{"compound": "amorphous InGaZnO4 (a-InGaZnO4)", "system": "Zn atom (neighbours O at 1.91, 1.97, 2.07 and 2.11 Å; nearest metal Ga at 2.85 Å; 5.99 Å from the defect) at an O vacancy (charge +1; the missing O was bonded to 2 Ga and 1 Zn; nearest metals Ga at 1.1 Å, Zn at 2.1 Å, Ga at 2.8 Å, Ga at 3.0 Å and Ga at 3.2 Å)", "method": "LAK on r²SCAN geometries", "remark": "not checked against measurements; a learned potential made the glass; the isotropic part lacks core polarization; this form is never the stable one in HSE06", "isotropic HFCC of ⁶⁷Zn [MHz]": -13.6, "smallest-magnitude ⁶⁷Zn A-tensor principal component [MHz]": -8.3, "⁶⁷Zn hyperfine principal value (intermediate in magnitude) [MHz]": -15.7, "⁶⁷Zn hyperfine principal value (largest in magnitude) [MHz]": -16.9}